Calculated properties

Q: What does GGA-PBEsol give for randomly distributed Si vacancies in iridium monosilicide (IrSi) in Pnma (Si-site fraction 12%, overall site fraction 6.0/100) (remark: a cell changed shape, which a film might not allow)?
A: The typical distance from Si to the nearest Si is 2.65 Å, the typical distance from Si to the nearest Ir is 2.39 Å and the typical distance from Ir to the nearest Ir is 2.86 Å.

Task: estimate the HSE result for C on Al's site next to a vacancy of Al in α-Al2O3 in R-3c (charge +2, spin 2, about C1 symmetry, nucleus: O with 4 Al at 1.86 to 2.06 Å, 2.41 Å from the atom with the most spin) (remark: the ground state is unsure).
Answer: principal ¹⁷O hyperfine value (smallest in size) 0.40 MHz, principal ¹⁷O hyperfine value (middle in size) 0.60 MHz, principal ¹⁷O hyperfine value (largest in size) -21.1 MHz and core-polarization part of the isotropic ¹⁷O hyperfine coupling 6.08 MHz

Task: estimate the harmonic transition-state theory on optB88-vdW//rev-vdW-DF2 result for CH3C(C)O(a) → CH3CO(a) + C(a) on the rhodium (111) surface (remark: the same calculation in rev-vdW-DF2 missed its lab check on barriers).
Answer: log10 of the forward rate constant in s⁻¹ (200 °C) 6.5, log10 of the forward rate constant in s⁻¹ (300 °C) 7.6, log10 of the forward rate constant in s⁻¹ (400 °C) 8.4 and log10 of the backward rate constant in s⁻¹ (300 °C, per site at unit coverages) 5.8

Q: What does r2SCAN+rVV10 give for (Al, Ce)-codoped HfO2 in the antipolar Pbca structure (12.5% and 6.25% cation substitution, respectively, with compensating vacancies at 3.12% of O sites) (0 GPa, Hf26Al4Ce2O62 quasirandom supercell, single configuration)?
A: The volume per cation site is 32.45 Å³.

Task: estimate the ωB97M-V//ωB97X-D3(BJ) result for the unimolecular decomposition of the free SnH3Cl cation to H + SnH2Cl⁺ (remark: not checked against measurements).
Answer: dissociation energy at 0 K 0.30 eV

Q: What does r2SCAN with a full core hole give for an O atom (neighbours In at 2.06 Å (which has 5 O), In at 2.09 Å (5 O), In at 2.11 Å (5 O)) in In-Ga-Zn oxide (amorphous, 4:1:1 metal atomic ratio) (sample 1, generated by quenching, no defect introduced, smeared by 1 eV, energy axis anchored to the peak position measured for ZnO) (remark: such values missed their lab check; a learned potential made the glass)?
A: The onset of the O K-edge absorption (where the cross-section reaches 0.25 Mb) is 531.10 eV, the centroid of the O K-edge absorption (over 528 to 548 eV) is 538.28 eV, the peak energy of the O K-edge absorption (1st of 2 peaks) is 533.0 eV and the peak energy of the O K-edge absorption (2nd of 2 peaks) is 538.2 eV.

Task: estimate the LAK on r2SCAN geometries result for an O vacancy (charge +1; the missing O was bonded to 2 In, 1 Ga and 1 Zn; nearest metals Ga at 1.9 Å, In at 2.4 Å, In at 2.5 Å, Zn at 2.5 Å and In at 3.6 Å) in In-Ga-Zn oxide (amorphous, 3:1:1 metal atomic ratio) (remark: not checked against measurements; a learned potential made the glass; it may ionize in a larger cell; this form is never the stable one in HSE06).
Answer: standard deviation of the whole ESR pattern from In, Ga and H hyperfine splittings 79.1 mT, standard deviation of the whole ESR pattern from In, Ga and H hyperfine splittings (without the nucleus that adds most) 45.0 mT and participation ratio of the spin (as a share of a cell of about 170 atoms) 0.065

Q: What does rev-vdW-DF2 give for AlH(CH3)F adsorbed on Al-terminated Al3Ta(110)?
A: The zero-point energy change on adsorption is 0.05 eV, the net Bader charge on the adsorbate is -0.85 e, the work function change on adsorption (one adsorbate per 1.4 nm²) is 0.14 eV and the highest harmonic wavenumber of the adsorbate is 3004 cm-1.

Task: estimate the rev-vdW-DF2 result for CH3CH(CH)NC(CH3)NCH(CH3)CH3 adsorbed on Al/Co-terminated CoAl(110) (remark: the program warned about an electronic state).
Answer: shortest bond from adsorbate C to surface Co 1.91 Å, shortest bond from adsorbate C to surface Al 2.08 Å, shortest bond from adsorbate N to surface Al 1.97 Å, shortest bond from adsorbate N to surface Co 2.01 Å, longest C-C bond length within the adsorbate 1.55 Å and longest C-N bond length within the adsorbate 1.51 Å

Q: What does rev-vdW-DF2 give for Ru(cyclo[CH2CHCHCHCHCH])(PhEt) adsorbed on Ru(10-15) (PhEt: ethylbenzene) (remark: this method missed its lab check; some starts fell apart, so it may be short-lived)?
A: The formation energy (against Ru(s), CH4(g) and H2(g)) is 9.51 eV.

Q: What does transition-state theory on optB88-vdW//r2SCAN+rVV10 give for the reaction C6H6N* + H2O → aniline + OH* at a full inhibitor layer of aniline (bound by aniline + OH* → C6H6N* + H2O; 3.9 per nm²) on amorphous Ta2O5 with 4.7 OH per nm² (1.27 nm² cell, gas at 10 Pa) (remark: r2SCAN+rVV10 missed its lab check on layers' densities and losses; one patch of a glass that a learned potential made; the loss may only thin the layer; the slab has a lower form)?
A: The log10 of the net rate per site in s⁻¹, ignoring competing reactions (150 °C) is 1.3, the log10 of the net rate per site in s⁻¹, ignoring competing reactions (250 °C) is 3.3, the log10 of the net rate per site in s⁻¹, ignoring competing reactions (350 °C) is 3.0 and the log10 of the net rate per site in s⁻¹, ignoring competing reactions (450 °C) is 2.7.

Q: What does r2SCAN+rVV10 give for a free-standing (001) slab of polar orthorhombic (Pca21) HfO2 with 3 cation layers (polarization along c, 1 OH⁻ adsorbed on the positive surface and 1 H⁺ on the negative surface per 26 Å² cell) (remark: not checked against measurements; sensitive to the arrangement of H; the k-mesh can miss a band edge)?
A: The electron affinity (from the bulk band edge, polarization's positive face) is 1.99 eV and the electron affinity (from the bulk band edge, polarization's negative face) is 2.23 eV.